Calculated properties

Q: What does rev-vdW-DF2 give for the band of the antisymmetric N-H stretch of NH2 bonded to Si (one mode per cell) at the reacting site after the step Ru(dmbd)(CO)3 → Ru(dmbd)(CO)2* + CO (dmbd = 2,3-dimethylbutadiene) on β-Si3N4(0001) with 6.0 NH2/nm² and 6.0 NH/nm² (1.5 nm² supercell) (remark: the product may have lower forms)?
A: The avg. bond length (stretching bonds) is 1.024 angstrom.

Q: What does r2SCAN+rVV10 give for the band of the O-H stretch of hydrogen-bonded OH bonded to Si (one mode per cell) at the reacting site before the step O-HfCl3* + HCOOH → O-HfCl2(O2CH)* + HCl (earlier: HfCl4 binds at O-H and loses Cl as HCl) on low-cristobalite SiO2(101) (single-silanol coverage: 4.9 nm⁻²) (1.6 nm² supercell)?
A: The avg. bond length (stretching bonds) is 0.969 angstrom, the bond-projected interatomic force constant in Cartesian coordinates is 45.3 eV/Å² and the hydrogen-to-chlorine distance in the hydrogen bond is 2.26 angstrom.